compound & system & theory & remark & core-level In 3d binding-energy shift (relative to its element's mean in the defect-free film) [eV] \\
\hline
amorphous InGaZnO4 & In atom (neighbours O at 2.02, 2.10, 2.16, 2.17 and 2.22 Å; nearest metal Ga at 2.92 Å; 2.42 Å from the defect) at an O vacancy (charge +2; the missing O was bonded to 3 In and 1 Ga; nearest metals Ga at 2.1 Å, In at 2.3 Å, In at 2.4 Å, In at 2.5 Å and Zn at 3.1 Å) & HSE06 ΔSCF on r²SCAN geometries & not checked against measurements; a learned potential made the glass; includes a lasting rearrangement of the glass; without the cell's charged background, about 0.2 eV higher per unit of positive charge & 0.42 \\